DFT results

* N (space group P63/mmc, no. 194): BEEF-vdW lowest optical phonon frequency at Γ (imaginary shown as negative) -49.89 1/cm
* In3AlP3As (space group Amm2), -1.2% biaxial strain in the (010) plane: GGA-PBEsol (remark: doubtful) orientationally averaged electronic relative permittivity ε_r,∞ 10.77, orientationally averaged refractive index in the long-wavelength limit 3.281
* Co1 Ni5 (space group P4/mmm, no. 123), -0.8% [110] uniaxial strain: r²SCAN calculated energy gap 0.00 eV
* Mg3ZnO4 (space group Cmmm), -2% biaxial strain in the (001) plane: B3LYP calculated energy gap 5.93 eV
* N4 Nb1 Ti2 Zr1 (space group Pmm2, no. 25): GGA-PBEsol E_form -1.68 eV/atom
* Ir1 Mo2 Ni1 (space group P4/mmm, no. 123): DFT-LDA E_form -0.17 eV/atom
* Au1 Mg2 Sn1 (space group P4/mmm, no. 123): DFT-LDA calculated energy gap 0.00 eV
* LaGd2Pb9 (space group P-3m1): r²SCAN near-Fermi-level density of states (DOS, window half-width ≈ 0.4 eV) 0.640 states/eV per atom, spin polarisation in the vicinity of the Fermi level -6.00 %, maximum phonon frequency at Γ (simulation cell) 117.8 1/cm, largest atomic spin magnetic moment 7.185 μB, formation energy referenced to the Pm-3m phases of GdPb3 and LaPb3 -0.523 meV atom⁻¹
* S3 Sb1 Y4 (space group Cmmm, no. 65): HSE E_form -1.96 eV/atom
* TaPbP (space group P4/nmm): WC E_form 0.33 eV/atom
* Ag1 O3 Se1 (space group P-1, no. 2): HSE06+D3(BJ) calculated E_g^dir 0.887 eV
* Se5S3 (space group P1): HSE06+D3 mass density 3.353 g/cc, mean distance to the closest neighbouring atom 2.164 Å, lattice parameter along the a axis 5.557 Å, lattice parameter b 7.178 Å, c 7.162 Å, mean S NN distance 2.141 Å
* Au4 Ba2 Cd2 Cu1 Zn1 (space group C222, no. 21), constrained to the Ba2Cd2Au4ZnAg lattice: HISS (remark: doubtful) near-Fermi-level density of states (DOS, window half-width ≈ 0.2 eV) 0.319 states/eV per atom
* Mo1 Si2 Ti3 (space group Fmm2, no. 42): GGA-PBEsol near-Fermi-level density of states (DOS, window half-width ≈ 0.4 eV) 0.736 states/eV per atom, G_H 115.7 GPa, modulus of elasticity (Hill average) 284.4 GPa, maximum phonon frequency at Γ (simulation cell) 465.5 1/cm, formation energy referenced to the I4/mcm phases of Ti2Si and Mo2Si -50.38 meV atom⁻¹, ν (Hill average) 0.229
* ScY3Ag2 (space group P4/mmm): r²SCAN atomic volume 25.6 Å^3/atom
* C3 Ti5 V1 (space group P31m, no. 157): GGA-PBEsol E_form -0.63 eV/atom
* Al1 As3 N3 Sb1 (space group Cm, no. 8): HSE atomic volume 16.5 Å^3/atom
* As1 Au2 In1 Te4 (space group P1, no. 1): GGA-PBEsol mass density 7.503 g/cc, mean distance to the closest neighbouring atom 2.658 Å
* Co9 Ta2 Ti1 (space group P-3m1, no. 164): v2-sregTM near-Fermi-level density of states (DOS, window half-width ≈ 0.4 eV) 0.960 states/eV per atom
* Ge1 Si6 Sn5 (space group P3m1, no. 156): r²SCAN E_form 0.15 eV/atom
* As2 Ca1 Sr1 Zn1 (space group Cmc21, no. 36): GGA-PBEsol K_0 49 GPa
* Na2CdSnTe4 (space group I-4): GAM CBM effective mass 0.21 mₑ
* Ir2 Ta1 Ti5 (space group P-4m2, no. 115): AM05 near-Fermi-level density of states (DOS, window half-width ≈ 0.2 eV) 1.218 states/eV per atom
* Ti2RuZn (space group P4/mmm): PBEsol+DMFT calculated energy gap 0.00 eV
* As2 La1 Ni1 Pd1 (space group I-4m2, no. 119): HSE lowest optical phonon frequency at Γ (imaginary shown as negative) 45.55 1/cm
* Ga1 Nb1 (space group Cmcm, no. 63): PBEsol+DMFT largest paramagnetic-state d-shell local moment at long times 0.044 μB, maximum instantaneous local moment of a d shell 1.734 μB, quasi-particle mass in units of the bare band mass 1.112
* ZnSiAsP (space group I212121): r2SCAN+SOC atomic volume 20.1 Å^3/atom
* Cd1 S4 Se2 Zn5 (space group P3m1, no. 156), shear strain of +2.25% between the [11-20] and [1-100] directions: r²SCAN strain energy 0.974 meV atom⁻¹, σ_shear 0.646 GPa
* Hf2 In3 Mg6 Zr1 (space group C2/m, no. 12), at 6 gigapascals: SCAN+rVV10 near-Fermi-level density of states (DOS, window half-width ≈ 0.4 eV) 0.407 states/eV per atom
* Al1 C1 Ti2 (space group R3m, no. 160): OFR2 E_form -0.78 eV/atom
* InGaN2 (space group P-4m2): GGA-PBEsol atomic volume 13.3 Å^3/atom
* Te4 V2 Zn1 (space group C2/m, no. 12): HSE12 near-Fermi-level density of states (DOS, window half-width ≈ 0.2 eV) 0.098 states/eV per atom, spin polarisation in the vicinity of the Fermi level 53.03 %, largest atomic spin magnetic moment 2.285 μB